Computed values

PBEsol ΔSCF on r²SCAN geometries gives a C–C defect pair (C_O–C_O) in m-zirconium oxide (charge +2, on the O site with 3 Zr at 2.05 to 2.16 Å, atom: Zr with 5 O at 2.04 to 2.14 Å and 2 C at 2.36 to 2.38 Å, 2.4 Å from the defect) (remark: such values missed their lab check, which had only other elements) a ΔE_B(Zr 3d) relative to the perfect crystal of 0.36 eV.